Formula & Symmetry & System & Theory & Result \\
\hline
WCu2 & I4/mmm & lattice fixed to that of TaCu2 & HSEsol & theoretical band gap 0.00 eV \\
AuNiSb & F-43m & - & PBEsol+DMFT & largest lasting moment of a d shell in the paramagnet 0.077 μB; largest instantaneous moment of a d shell 0.957 μB; mass enhancement of the quasiparticles 1.240 \\
TeO2 & C2/c & - & HSE06+D3(BJ) & lowest optical phonon at the zone centre (negative if imaginary) 121.6 cm⁻¹ \\
ordered Mg0.25Cd0.75S & P-43m & (001) in-plane biaxial strain of -2.4% & HSE & volume 24.4 Å³/atom \\
Be3CdZn3Te7 & R3m & - & r²SCAN & hole mass (harmonic mean over directions) 0.431 m_e \\
ordered LaIn0.5Ga1.5Al2 & Amm2 & uniaxial [001] strain of -1.6% & HSE12s & theoretical band gap 0.00 eV \\
Cs2SnBrCl3I2 & Fmm2 & (100) in-plane biaxial strain of +3% & r²SCAN & volume 38.5 Å³/atom \\
Sc2ZrAl6 & P6/mmm & - & revTPSS & volume 17.9 Å³/atom \\
La4BiAsSb2 & P2/m & - & r²SCAN & energy of formation -1.53 eV/atom \\
RbCsPtC2 & P3m1 & - & HSE & volume 28.2 Å³/atom \\
In2SSe2 & Cm & - & SevenNet-0+D3(BJ) (machine-learned potential) & highest zone-centre vibration of the computed cell 310.7 cm⁻¹ \\
CsTlCu2Cl4 & I222 & - & r²SCAN & energy of formation -1.15 eV/atom \\